DFT-r2SCAN gives Mg2Pd2Ga3 in C2/m a ⟨V_Bader⟩(Mg) of 6.5 Å³, a ⟨V_Bader⟩(Pd) of 25.0 Å³ and a ⟨V_Bader⟩(Ga) of 18.5 Å³.